Simulation summary

VASP (PBEsol with hybrid band edges) run on Si–10% Ge alloy with gallium doping of 10^17.1 cm⁻³, grown at 450 °C and a hydrogen partial pressure of 10^−4 bar finished: log10 of the hole concentration in cm⁻³ = 17.07, acceptor binding energy = 0.0396 eV, dopant supersaturation = -0.258 eV
Our DFT code (r²SCAN) run on MoS2 (dopant: Ta, doping density: 10^20.5/cm³, growth: 900 °C at anion share 0.6) finished: log10 of the hole concentration in cm⁻³ = 20.50, log₁₀ of the solute saturation concentration in cm⁻³ = 20.75, dopant supersaturation = -0.163 eV
Our DFT code (r²SCAN) run on MoS2 with 25% WS2, doped with 10^18.5 cm⁻³ Ta, grown at 800 °C with anion share 0.6 and 10^−4 bar of hydrogen, annealed at 675 °C (remark: hydrogen from H2 or its compound with the anion, whichever gives it the lower chemical potential) finished: log10 of the hole concentration in cm⁻³ = 18.00, log₁₀ of the solute saturation concentration in cm⁻³ = 20.66, dopant supersaturation = -1.01 eV
VASP (PBEsol) run on zinc-doped InAs containing 47 mol% GaAs, with a dopant concentration of 10^16.1 cm⁻³, after growth in 10^−1 bar of hydrogen at 500 °C and anion share 0.2 followed by annealing at 400 °C finished: log10 of the hole concentration in cm⁻³ = 18.05, acceptor binding energy = 0.0181 eV, log₁₀ of the solute saturation concentration in cm⁻³ = 19.94, dopant supersaturation = -0.825 eV
VASP (PBEsol with hybrid band edges) run on InAs, doped with 10^20 cm⁻³ Zn, grown at 700 °C with anion share 1 finished: log10 of the hole concentration in cm⁻³ = 19.42, log₁₀ of the solute saturation concentration in cm⁻³ = 19.68, dopant supersaturation = 0.0524 eV
HSE06 defect energies in mass action run on 4H-SiC crystal grown in hydrogen (10^−1 bar, 1400 °C, anion share 1) with Al incorporated at 10^17.6 cm⁻³ and then heat-treated at 1200 °C (remark: hydrogen from H2 or its compound with the anion, whichever gives it the lower chemical potential) finished: log10 of the hole concentration in cm⁻³ = 16.78, dopant supersaturation = -0.940 eV
VASP (PBEsol with hybrid band edges) run on CuI co-doped with 10^18 cm⁻³ Li and 10^19.5 cm⁻³ Ag and grown at 150 °C with an anion share of 0 finished: log10 of the hole concentration in cm⁻³ = 17.12, acceptor binding energy = 0.150 eV, common logarithm of the compensating charge per cubic centimetre = 16.77, log₁₀ of the solute saturation concentration in cm⁻³ = 21.03, dopant supersaturation = -0.129 eV
VASP (PBEsol with hybrid band edges) run on 550 °C-grown SnS + 50% SnSe alloy (anion share 0.9, Na dopant at 10^19.6 atoms/cm³) finished: log10 of the hole concentration in cm⁻³ = 19.63, common logarithm of the compensating charge per cubic centimetre = 14.69, log₁₀ of the solute saturation concentration in cm⁻³ = 20.21, dopant supersaturation = -0.232 eV
VASP (PBEsol) run on ZnTe (dopant: Li, doping density: 10^19/cm³, growth: 550 °C at anion share 1) finished: log10 of the hole concentration in cm⁻³ = 19.01, acceptor binding energy = 0.0447 eV, dopant supersaturation = -0.333 eV
HSE (25% exact exchange in Si, 33% in Ge) defect energies with mass action run on Ge, doped with 10^20.05 cm⁻³ Ga and 10^20 cm⁻³ Sn, grown at 700 °C finished: log10 of the hole concentration in cm⁻³ = 20.05
VASP (PBEsol with hybrid band edges) run on 4H-SiC with aluminum doping of 10^17 cm⁻³ for a growth temperature of 1550 °C and an anion share of 0.8 finished: log10 of the hole concentration in cm⁻³ = 15.26, log₁₀ of the solute saturation concentration in cm⁻³ = 19.31, dopant supersaturation = -1.45 eV
Our DFT code (r²SCAN) run on WS2, doped with 10^17 cm⁻³ Nb, grown at 900 °C with anion share 0.75 finished: log10 of the hole concentration in cm⁻³ = 16.80, acceptor binding energy = 0.110 eV, dopant supersaturation = -1.51 eV